The (110) surface of Rb3As2 [C2/c] (12.6 Å film) was studied in hybrid DFT (HSE06), where its density of states within about 0.2 eV of the Fermi level equals 0.603 states/eV per atom.
Within hybrid DFT (HSE06), the BaPdP (11-20) surface [P6_3/mmc] (d_slab = 10.4 Å) (remark: doubtful) is found to have a density of states within about 0.2 eV of the Fermi level of 0.557 states/eV per atom.